Calculated properties

Crystal, Space group, Functional, Result
(001) Ni2Gd5Sb surface, "I4/mcm, No. 140", r2SCAN+rVV10, surface energy 0.98 J/m2
tungsten aluminium boride MAB phase, -, "Ziman's formula (on r2SCAN's electron-phonon coupling, with PBEsol's spin-orbit correction)", "relative increase in electron-phonon resistivity with temperature at 300 K in r²SCAN (spin-orbit correction included, if any) 0.413 % per K"